Computed values

compound  case  theory  remark  work function of the uncoated surface [eV]
bare Co(0001)  ordered monolayer of the amine C8H19N (R-NH2 → RNH2*, R = octyl), 4.76 molecules per nm², 1 per cell  optB88-vdW on rev-vdW-DF2 geometries  not checked against measurements; noisy by about 0.05 eV  5.23